DFT results

## uncovered W(100) substrate, one impact of a neutral 15 eV He atom, incident along the normal, on a line that passes 1.27 Å from W at the top and 1.01 Å from W 1.5 Å below the top, slab at 0 K
r2SCAN molecular dynamics results
remark: not checked against measurements; one trajectory, not a mean
kinetic energy of the reflected He: 13.74 eV
share of its energy that the reflected He keeps: 91.6 %
exit angle of the reflected He (from the normal): 19 degrees
scattering angle of the reflected He (from its incident direction): 161 degrees